Task: estimate the GGA-PBE result for tetragonal V2HfCo2 (space group No. 139) (remark: doubtful: it includes the strain energy of another functional's geometry).
Answer: formation enthalpy 0.08 eV atom⁻¹

Q: What does PET-OMat-S (machine-learned potential) give for monoclinic Ni2Co3Si10 (space group No. 12)?
A: The lowest optical-branch frequency at the BZ center (negative for an imaginary mode) is 155.4 cm^-1.

Q: What does LDA+U give for CdCl2-type MnCl2 (space group R-3m) (on the lattice of CdCl2)?
A: The maximum spin magnetic moment on a single atom is 4.628 μ_B.

Q: What does PBE+U give for triclinic CoRe3La5O16 (space group No. 2)?
A: The maximum spin magnetic moment on a single atom is 2.640 μ_B.

Q: What does MACE-MPA-0 (machine-learned potential) give for rock-salt strontium monotelluride (+0.8% isotropic strain within the (001) plane)?
A: The lowest optical-branch frequency at the BZ center (negative for an imaginary mode) is 103.0 cm^-1.

Q: What does PET-OMAD-S (machine-learned potential) give for Ag2CoSn (space group P4/nmm)?
A: The mean atomic volume is 16.0 Å3/atom.

Q: What does GGA-PBEsol give for hexagonal Hf3C2 (space group No. 194) (at 6 GPa)?
A: The calculated band-gap energy is 0.00 eV.

Task: estimate the GW (G₀W₀@PBEsol) result for trigonal B2AsSb (space group No. 156).
Answer: calculated band-gap energy 1.13 eV

Q: What does GGA-PBEsol give for tetragonal TiHf2C3 (space group No. 139)?
A: The mean atomic volume is 11.6 Å3/atom.

Task: estimate the SevenNet-0 (machine-learned potential) result for trigonal Mg3O2Te (space group No. 164) (remark: doubtful: it relaxed to a cell whose proportions differ from the given one's by over 8%).
Answer: elastic modulus C44 24.46 GPa, νH 0.385, longitudinal sound speed in the polycrystalline material 5.267 km/s, polycrystalline transverse sound velocity 2.274 km/s and θD from the mean sound velocity 311.6 K

Task: estimate the GGA-PBEsol result for orthorhombic IrTiO4 (space group No. 65) (+2% strain applied along the [001] axis) (remark: without LO-TO splitting).
Answer: ω_max(Γ) 765 cm^-1

Q: What does r²SCAN give for Heusler InMgNi2 (space group No. 225)?
A: The calculated band-gap energy is 0.00 eV.